DFT results

Q: What does r²SCAN+U give for phosphosiderite (FePO4·2H2O)?
A: The vibrational free energy at 50 K is 162 meV/atom, the vibrational free energy at 100 K is 161 meV/atom, the vibrational free energy at 200 K is 155 meV/atom, the vibrational free energy at 298 K is 145 meV/atom, the vibrational free energy at 600 K is 86 meV/atom and the vibrational free energy at 1000 K is -35 meV/atom.